Calculated properties

Within r2SCAN, polar orthorhombic (Pca21) Hf0.5Zr0.5O2 with Y on 12.5% of the cation sites and F on 6.25% of the anion sites (stress-free, one quasi-random Hf14Zr14Y4O60F4 cell) (remark: not checked against measurements) is found to have an average ion-clamped dielectric constant ε_∞ of 4.62.
Within LDA, P42/nmc HfO2 containing 6.25 cation% Y, 3.12 cation% Ce and compensating vacancies on 1.56% of O sites (fully relaxed Hf29Y2CeO63 supercell, one special quasi-random structure) (remark: not checked against measurements) is found to have an average ion-clamped dielectric constant ε_∞ of 5.23.
P42/nmc tetragonal HfO2, Y on 12.5% of cation sites, compensating O vacancies on 3.12% of O sites (Hf28Y4O62 SQS supercell, one configuration, matched to the polar phase's (111) plane at -2% biaxial strain, own lowest-energy orientation) was studied in LDA (remark: not checked against measurements; the tetragonal cell is distorted, and is tetragonal only on average), where its average ion-clamped dielectric constant ε_∞ equals 5.06.
Within r2SCAN+rVV10, Sc/Mo co-substituted HfO2 (monoclinic, P21/c) with cation fractions of 12.5% and 6.25%, respectively (fully relaxed Hf26Sc4Mo2O64 supercell, one special quasi-random structure) (remark: not checked against measurements) is found to have an average ion-clamped dielectric constant ε_∞ of 4.87.
the polar Pca2₁ phase of Hf0.25Zr0.75O2 with 6.25 cat.% Gd and compensating vacancies on 1.56% of O sites (fully relaxed Zr23Hf7Gd2O63 supercell, one special quasi-random structure) was studied in HSE06 (remark: not checked against measurements), where its average ion-clamped dielectric constant ε_∞ equals 4.56.
Within r2SCAN, polar Pca2₁ Hf0.5Zr0.5O2 with cation-site fractions of 3.12% Zn and 3.12% W (fully relaxed Hf15Zr15ZnWO64 supercell, one special quasi-random structure) (remark: not checked against measurements) is found to have an average ion-clamped dielectric constant ε_∞ of 4.93.
Within HSE06, La/V co-substituted ZrO2 (monoclinic, P21/c) with cation fractions of 3.12% and 3.12%, respectively (fully relaxed Zr30LaVO64 supercell, one special quasi-random structure) (remark: not checked against measurements) is found to have an average ion-clamped dielectric constant ε_∞ of 4.56.
the tetragonal polymorph of Hf0.5Zr0.5O2 (P42/nmc) with 6.25% of its cation sites taken by Ba and 6.25% by W (fully relaxed Hf14Zr14Ba2W2O64 supercell, one special quasi-random structure) was studied in r2SCAN+rVV10 (remark: not checked against measurements; the tetragonal cell is distorted, and is tetragonal only on average), where its average ion-clamped dielectric constant ε_∞ equals 4.95.
Within PBEsol, tetragonal (P42/nmc) Hf0.5Zr0.5O2 with Mg on 3.12% of the cation sites, compensating vacancies on 1.56% of the O sites and uncompensated vacancies on 1.56% of the O sites (stress-free, one quasi-random Zr16Hf15MgO62 cell) (remark: not checked against measurements; the cell is held, and may deform if free) is found to have an average ion-clamped dielectric constant ε_∞ of 5.53.
the tetragonal polymorph of HfO2 (P42/nmc) with 3.12% of its cation sites taken by Sc and 3.12% by V (fully relaxed Hf30ScVO64 supercell, one special quasi-random structure) was studied in r2SCAN (remark: not checked against measurements; the tetragonal cell is distorted, and is tetragonal only on average; the cell is held, and may deform if free), where its average ion-clamped dielectric constant ε_∞ equals 4.75.
Within HSE06, polar orthorhombic (Pca21) Hf0.5Zr0.5O2 with Li on 6.25% of the cation sites and compensating vacancies on 4.69% of the O sites (stress-free, one quasi-random Hf15Zr15Li2O61 cell) (remark: not checked against measurements; the polar phase is strongly distorted) is found to have an average ion-clamped dielectric constant ε_∞ of 4.37.
polar Pca2₁ Hf0.5Zr0.5O2 with cation-site fractions of 6.25% Mg and 12.5% Ta (fully relaxed Hf13Zr13Ta4Mg2O64 supercell, one special quasi-random structure) was studied in r2SCAN+rVV10 (remark: not checked against measurements), where its average ion-clamped dielectric constant ε_∞ equals 4.91.